Formula, Symmetry, System, Theory, Remark, Isotropic ¹⁷⁷Hf hyperfine coupling a [MHz], Axial ¹⁷⁷Hf hyperfine coupling b (A∥ = a + 2b) [MHz]
monoclinic HfO2, P21/c, "Al on Hf's site next to S on O's site, charge 0, spin 1/2, on the O site with 3 Hf at a mean 2.08 Å, about C1 symmetry, nucleus: Hf with 6 O at 2.04 to 2.24 Å and 1 S at 2.71 Å, 2.71 Å from the atom with the most spin", DFT-HSE06, this charge is never the stable one; the isotropic part lacks core polarization, 38.7, 7.78